First-principles data

We ran DFT-r2SCAN on the (102) surface of YWC2 (space group Pnma) and found that its surface formation energy is 1.92 J/m².

We ran DFT-HSE06 on Al2Ge4O9 (space group R3) and found that its theoretical E_g is 4.49 eV.

When WSBr (space group F-43m) is calculated with r2SCAN+rVV10, the effective electron mass m_n* in the direction of lowest mass is 0.82 m_e, the m*_e along the heaviest axis is 0.82 m_e, the splitting between the lowest and next conduction bands at the conduction band minimum is 0.90 eV, the minimum CB to CB+1 separation ΔE_min around the CBM is 0.79 eV, the abs(E_c↑ − E_c↓) is 0.00 eV and the m_h* along the lightest direction is 7.83 m_e.

We ran DFT-r2SCAN on LiLuF4 (space group No. 14) and found that its E_f is -3.95 eV/atom.

When Ca2BeH2F4 (space group No. 121) is calculated with TASK, the theoretical min. direct gap minus E_g (TASK mGGA) is 0.04 eV.

When Na2SnBi3 (space group No. 31) is calculated with r2SCAN+rVV10, from the optical spectrum, the Drude plasma energy ħω_p is 3.26 eV.

When LiCu2VO4 (space group No. 31) is calculated with DFT-HSE06, the magnetization M is 0.00 μB per atom.

When CuCo3O4 (space group No. 140) is calculated with r2SCAN+U, the theoretical E_g is 1.02 eV.

When BeSiP2 (space group I-42d) is calculated with G0W0 from r2SCAN, the theoretical G0W0+SOC direct band gap is 2.12 eV and the theoretical energy difference between the lowest direct and fundamental quasiparticle gaps (G₀W₀ including spin–orbit coupling) is 0.00 eV.

We ran DFT-r2SCAN on AgBi3O6(100) (space group No. 14) and found that its surface formation energy is 0.57 J/m².

We ran DFT-r2SCAN on AgAlSeS(110) (space group No. 9) and found that its surface formation energy is 0.44 J/m².

We ran r2SCAN+rVV10 with the gap of HSE06, with independent particles on SiB6As (space group No. 2) and found that its maximum principal long-wavelength index of refraction is 2.82 and its WDD single-effective-oscillator energy E_o is 6.4 eV.

When CdAlSiAs3(100) (space group No. 9) is calculated with DFT-r2SCAN (remark: may be polar), the surface formation energy is 0.68 J/m².

We ran DFT-r2SCAN on WMoSi4 (space group No. 123) and found that its modulus of rigidity is 203 GPa and its Young's modulus (Y) is 469 GPa.

We ran DFT-r2SCAN on K2GaAlSe4 (space group No. 15) and found that its E_f is -1.25 eV/atom.

We ran DFT-r2SCAN on Na16Ga4GeTe12 (space group No. 197) and found that its modulus of rigidity is 8 GPa and its Young's modulus (Y) is 21 GPa.

We ran r2SCAN+rVV10 on BaAg3Se3 (space group No. 63) and found that its mass density is 6.38 g/cm^3, its signed distance to the hull of all other phases (positive above) is 106 meV atom⁻¹, its energy of cohesion is 3.50 eV/atom and its N(E_F) is 0.52 per eV per atom.

When Ti6Fe7 (space group No. 139) (double counting: fixed, bands: r2scan, kelvin: 600) is calculated with r2SCAN+DMFT at 600 K with a fixed double counting, the relative change in ρ at one-tenth of the assumed scattering rate is 53 %.

We ran GW (G0W0 from HSE06) on Co2Al4O9 (space group No. 165) (start: HSE06) and found that its theoretical E_g is 4.53 eV.

We ran DFT-r2SCAN on CaSiN2 (space group P212121) and found that its K_0 is 142 GPa.

We ran r2SCAN+rVV10 on Be3TeSe2 (space group No. 9) (temperature: 300) and found that its lattice thermal conductivity along the most conductive direction at 300 K (BTE, r2SCAN) is 44.49 W/(m·K), its κ_L (avg., isotopically pure, 300 K, r2SCAN-BTE) is 64.32 W/(m·K), its r2SCAN BTE 4ph share of heat-carrying phonon scattering at T = 300 K is 5.5 %, its phonon mean free path at 50% cumulative lattice thermal conductivity at 300 K (BTE, r2SCAN) is 219.0 nm, its phononic thermal conductivity κ_ph parallel to the crystallographic a axis at 300 K from the BTE at the r2SCAN level is 43.21 W/(m·K) and its lattice thermal cond. κ_latt ∥ b (T = 300 K, r2SCAN, Boltzmann eq.) is 38.74 W/(m·K).

We ran DFT-r2SCAN on Mg2CdZn2S5 (space group No. 119) and found that its lattice thermal conductivity along the most conductive direction at 300 K (BTE, r2SCAN) is 10.74 W/(m·K).

When Rh13Ag3In14 (space group No. 123) is calculated with r2SCAN, with independent particles, the 193 nm k value of the film is 1.87, the film RI at 193 nm is 2.35 and the thickness giving an optical density (OD) of 3 at a wavelength of 193 nm is 56 nm.

We ran HSEsol on CsCuZnTiSe4 (space group P2) and found that its theoretical E_g is 2.52 eV.

When Ba2AuO3 (space group No. 12) is calculated with r2SCAN+rVV10, the E_f is -2.13 eV/atom.

When LaAgO2 (space group No. 194) is calculated with DFT-r2SCAN, the modulus of rigidity is 23 GPa and the Young's modulus (Y) is 64 GPa.

We ran TASK on Ag2Zn2GeSiTe6 (space group P21) and found that its theoretical min. direct gap minus E_g (TASK mGGA) is 0.05 eV.

When GaAl4P5 (space group P63mc) (no spin) is calculated with r2SCAN+rVV10, the E_f is -0.68 eV/atom.

When AlAsO4 (space group No. 65) (temperature: 300) is calculated with Boltzmann equation in the hybrid HSE06, the average lattice thermal conductivity at 300 K (HSE06) is 51.1 W/(m·K), the min. principal κ_L (300 K, BTE, HSE06) is 27.15 W/(m·K), the max-to-min anisotropy ratio of the phonon thermal conductivity at 300 K from HSE06 BTE calculations is 2.59, the HSE06 mean relative line width of the phonon modes at 300 K from the Peierls-Boltzmann equation is 0.83 % and the off-diagonal share of the lattice thermal conductivity at 300 K in an HSE06 BTE calculation is 0.64 %.

When V4CAs3(20-23) (space group No. 194) is calculated with DFT-r2SCAN, the surface formation energy is 1.75 J/m².

When Sr3W2O7(110) (space group No. 139) is calculated with DFT-r2SCAN, the surface formation energy is 1.15 J/m².

When ScNb3O6 (space group No. 155) is calculated with DFT-HSE06, the E_f is -2.81 eV/atom.